First-principles data

RbRhO₂ [R3̄m] by PBEsol => formation energy -1.06 eV per atom